First-principles data

An N atom (in F2HN, which has no bond to the surface; bonded to H and 2 F; donating an H bond to N) of reacted NF3 (split into F2HN (with H from the slab, with no bond to the surface) and F (on Ti)) on TiN(111), with a full layer of NH in the places of the next N (coverage 1.08 per nm²) was studied in r2SCAN on r2SCAN+rVV10 geometries (remark: an idealized termination; other products may be lower), where its initial-state Bader charge of N (no core hole) equals 0.19 e.
Within r2SCAN on r2SCAN+rVV10 geometries, an N atom (bonded to 2 C and Zr; one of 2 alike) of intact adsorbed Zr(NMe2)4 on F-terminated m-HfO₂(1̄11) (18.3 F nm⁻²) (areal coverage of 0.76 per square nanometer) (remark: the surface is metastable, as it has a lower form; a bond of the surface opens) is found to have an initial-state Bader charge of N (no core hole) of -1.28 e, a N Bader charge (core-hole state, incl. hole charge) of -1.19 e, a ΔN_Bader of the adsorbate (core-hole state minus ground state, overestimates charge transfer) of 0.14 and a range of initial-state N 1s core-level shifts among like atoms (max − min) of 0.23 eV.